Calculated properties

- tetragonal ordered AuMg0.5Zn0.5 in P4/mmm, no. 123, cell parameters taken from Au2AgZn: LDA (remark: doubtful: it relaxed to a cell whose proportions differ from the given one's by over 8%) electronic density of states near the Fermi level (within about 0.2 eV) 0.250 states/eV per atom, mean carrier speed at the Fermi energy 11.60 10⁵ m/s
- rhombohedral TiNb3C3 in R3m, no. 160: HSE12s electronic density of states near the Fermi level (within about 0.2 eV) 0.508 states/eV per atom
- tetragonal La2AsO2 in I4/mmm, no. 139: HSE06 electronic density of states near the Fermi level (within about 0.2 eV) 0.179 states/eV per atom, shear modulus (VRH average) 25.84 GPa, VRH-averaged elastic modulus E 68.81 GPa, single-crystal elastic constant C11 116.5 GPa, single-crystal elastic constant C12 65.56 GPa, single-crystal elastic constant C13 34.53 GPa
- Ag3Al5 in P2/m: MS-PBEl electronic density of states near the Fermi level (within about 0.2 eV) 0.306 states/eV per atom
- trigonal TiPtSSe3 in P3m1, no. 156: rVV10 electronic density of states near the Fermi level (within about 0.2 eV) 0.264 states/eV per atom, shear modulus (VRH average) 26.11 GPa, VRH-averaged elastic modulus E 65.48 GPa, single-crystal elastic constant C11 130.9 GPa, single-crystal elastic constant C12 39.11 GPa, single-crystal elastic constant C13 23.80 GPa
- rhombohedral Ti3Mo2 in R-3m, no. 166, (0001) in-plane biaxial strain of -1%: HISS electronic density of states near the Fermi level (within about 0.2 eV) 0.567 states/eV per atom, strain-induced change in total energy 3.780 meV per atom, mean in-plane stress (negative in compression) -4.058 GPa
- cubic Hf2MoAg in Fm-3m, no. 225: sX-LDA electronic density of states near the Fermi level (within about 0.2 eV) 0.618 states/eV per atom, mean carrier speed at the Fermi energy 4.679 10⁵ m/s
- rock-salt LaO in Fm-3m, +3% biaxial strain in the (001) plane: HSE06 electronic density of states near the Fermi level (within about 0.2 eV) 0.427 states/eV per atom, mean carrier speed at the Fermi energy 8.553 10⁵ m/s
- tetragonal CaScP in P4/nmm, no. 129: WC electronic density of states near the Fermi level (within about 0.2 eV) 1.008 states/eV per atom
- cubic Nb6SnBi in Pm-3, no. 200: HSE06 electronic density of states near the Fermi level (within about 0.2 eV) 0.726 states/eV per atom
- rhombohedral ordered PbSi0.25Ge0.75 in R3m, no. 160, cell parameters taken from Sn4SiGe3: r2SCAN electronic density of states near the Fermi level (within about 0.2 eV) 0.198 states/eV per atom
- In2Sb2SeSTe4 in P2/m: rev-vdW-DF2 electronic density of states near the Fermi level (within about 0.2 eV) 0.371 states/eV per atom
- monoclinic AlCo3Pt2 in P2/m, no. 10: AM05 electronic density of states near the Fermi level (within about 0.2 eV) 1.281 states/eV per atom, spin polarization around the Fermi energy -54.88 %, maximum site-projected spin moment 1.298 Bohr magnetons
- tetragonal WZn2Ag in P4/mmm, no. 123: PBEsol electronic density of states near the Fermi level (within about 0.2 eV) 0.297 states/eV per atom, single-crystal elastic constant C11 338.5 GPa, single-crystal elastic constant C12 60.15 GPa, single-crystal elastic constant C13 117.9 GPa, single-crystal elastic constant C33 195.7 GPa, single-crystal elastic constant C44 74.11 GPa
- hexagonal Zr3CN2 in P-62m, no. 189: TM electronic density of states near the Fermi level (within about 0.2 eV) 0.654 states/eV per atom
- trigonal TaNb3V2C3 in P3m1, no. 156: r2SCAN electronic density of states near the Fermi level (within about 0.2 eV) 0.382 states/eV per atom
- tetragonal Nb3TiRh2 in P4mm, no. 99, cell parameters taken from Hf3TiRh2: PBEsol electronic density of states near the Fermi level (within about 0.2 eV) 1.227 states/eV per atom
- TiZr4Zn3 in P4/mmm: r2SCAN (remark: doubtful: it relaxed to a cell whose proportions differ from the given one's by over 8%) electronic density of states near the Fermi level (within about 0.2 eV) 0.778 states/eV per atom
- monoclinic PdNb2S4Se2 in C2/m, no. 12, [010] axis strained uniaxially by -0.5%: HSE06+D3(BJ) electronic density of states near the Fermi level (within about 0.2 eV) 0.132 states/eV per atom, strain-induced change in total energy 0.225 meV per atom, longitudinal stress in uniaxial tension (+) or compression (−) -0.840 GPa
- L12 NbRh3, (111) in-plane biaxial strain of -3%: MS0 electronic density of states near the Fermi level (within about 0.2 eV) 0.410 states/eV per atom, mean carrier speed at the Fermi energy 6.192 10⁵ m/s, strain-induced change in total energy 58.43 meV per atom, mean in-plane stress (negative in compression) -22.89 GPa
- ZrV2B6 in P6/mmm: r2SCAN electronic density of states near the Fermi level (within about 0.2 eV) 0.376 states/eV per atom
- MnCo5Pd2 in I4/mmm: PBEsol+SOC electronic density of states near the Fermi level (within about 0.2 eV) 1.065 states/eV per atom, maximum site-projected spin moment 3.263 Bohr magnetons, magnitude of the largest atomic orbital magnetic moment 0.096 Bohr magnetons
- hexagonal PdNiAs in P-62m, no. 189: PBEsol electronic density of states near the Fermi level (within about 0.2 eV) 0.654 states/eV per atom
- rhombohedral Ca2Rh3As in R-3m, no. 166, (0001) in-plane biaxial strain of -1%: r2SCAN electronic density of states near the Fermi level (within about 0.2 eV) 0.469 states/eV per atom, strain-induced change in total energy 2.442 meV per atom, mean in-plane stress (negative in compression) -2.325 GPa
- tetragonal Ti3Pt4 in I4/mmm, no. 139: HSE06 electronic density of states near the Fermi level (within about 0.2 eV) 0.493 states/eV per atom
- tetragonal YAu2Si2 in I4/mmm, no. 139, shear strain of +6.75% between the [110] and [001] directions: r2SCAN electronic density of states near the Fermi level (within about 0.2 eV) 0.228 states/eV per atom, strain-induced change in total energy 17.03 meV per atom, σ_shear 4.402 GPa
- LaPt4Zn in P-6m2: optB88-vdW electronic density of states near the Fermi level (within about 0.2 eV) 0.657 states/eV per atom
- cubic Fe7Co in Im-3m, no. 229: LDA electronic density of states near the Fermi level (within about 0.2 eV) 1.037 states/eV per atom, spin polarization around the Fermi energy 19.50 %, maximum site-projected spin moment 2.153 Bohr magnetons
- orthorhombic AuSn2 in Pnnm, no. 58, (010) in-plane biaxial strain of +1.5%: HSE06 electronic density of states near the Fermi level (within about 0.2 eV) 0.288 states/eV per atom, mean in-plane stress (negative in compression) 1.646 GPa
- monoclinic TaMo2N in C2/m, no. 12: PBEsol electronic density of states near the Fermi level (within about 0.2 eV) 0.554 states/eV per atom, mean carrier speed at the Fermi energy 4.807 10⁵ m/s, shear modulus (VRH average) 118.3 GPa, VRH-averaged elastic modulus E 313.1 GPa, νH 0.323, aggregate compressional wave velocity VP 6.113 km s⁻¹
- tetragonal Sr2NbO4 in I4/mmm, no. 139, [110] axis strained uniaxially by -1%: OFR2 electronic density of states near the Fermi level (within about 0.2 eV) 0.410 states/eV per atom, strain-induced change in total energy 0.624 meV per atom, longitudinal stress in uniaxial tension (+) or compression (−) -1.372 GPa
- ZrAl3-type Pd3In, (100) in-plane biaxial strain of +1%: PBEsol (remark: doubtful: the average over energy may be far from the value at the Fermi level itself, and can even change the other way) electronic density of states near the Fermi level (within about 0.2 eV) 0.495 states/eV per atom